Calculated properties

Task: estimate the r2SCAN+D3(BJ)-ATM result for a neutral F vacancy in AsOF [Pna21] (24-atom cell).
Answer: net spin moment of the cell 1 μB and largest spin moment on one atom 0.201 μB